Computed values

When Sb1 Sn1 [P6/mmm] (SL with (m, n) = (1, 1)) is calculated with DFT-r2SCAN, the D_calc is 7.071 g/cm3, the average distance from each atom to its closest neighbor is 3.082 Å, the lattice parameter a is 3.252 Å, the unit cell dimension c is 6.164 Å, the mean bond length at the Sn site for 8-fold coordination is 3.210 Å and the mean bond length at the Sb site for 8-fold coordination is 3.210 Å. Measurements on Sb1 Sn1 (B1, Fm-3m) find a density of 6.94 g/cm³.
When a nanosheet of Al2 S1 Se1 (2L, θ = 180°, Se atop S) is calculated with PW91 (remark: doubtful), the ionization energy is 5.98 eV.
When antiperovskite Ti3InC [Pm-3m] is calculated with DFT (LDA) (remark: doubtful: it includes the strain energy of another functional's geometry), the formation enthalpy is -0.65 eV atom⁻¹.
When a nanosheet of Ga1 S1 (2L, θ = 180°, S atop Ga) is calculated with PBE+D3, the ionization energy is 5.78 eV.
When a nanosheet of S1 Se1 Si1 (parallel bilayer, Se-on-Se stacking) is calculated with LDA+SOC, the theoretical smallest valence-to-conduction band gap at the same k-point is 1.137 eV.
When Al3Ga3P4As2 [Cm] (2 + 2 superlattice) is calculated with PBEsol+D3(BJ) (remark: doubtful: it includes the strain energy of another functional's geometry), the formation enthalpy is -0.38 eV atom⁻¹.
We ran PBEsol+D3 on As1 In2 P1 [P-4m2] and found that its formation enthalpy is -0.19 eV atom⁻¹.
When Al1 In1 N2 Ti4 [P-6m2] (SL with (m, n) = (1, 1)) is calculated with PET-MAD-S 1.6 (machine-learned potential), the modulus of rigidity (Hill average) is 104.6 GPa, the VRH Young's modulus is 250.5 GPa, the highest zone-center phonon frequency of the computed cell is 581.3 cm-1, the Poisson's ratio (Hill) is 0.197, the longitudinal sound velocity v_l (polycrystalline) is 7.140 km/s and the shear sound speed (polycrystalline) is 4.386 km/s.
We ran rev-vdW-DF2 on a nanosheet of Cl2 Co1 and found that its electron affinity χ is 6.27 eV.
When Co1 Mn1 Ni3 Pt3 [Pmmm] (SL with (m, n) = (2, 2)) is calculated with DFT-PBE, the net magnetization is 1.03 μ_B/atom.
We ran DFT-PBE on Al1 Co1 Cu1 [P3m1] and found that its net magnetization is 0.37 μ_B/atom.
We ran DFT-HSE06 on a sheet of LaLuGeI2 (two layers, turned 180°, I over Ge) (remark: doubtful: the run may have ended in a false, metastable or unconverged electronic or spin state) and found that its theoretical VBM–CBM gap is 0.27 eV.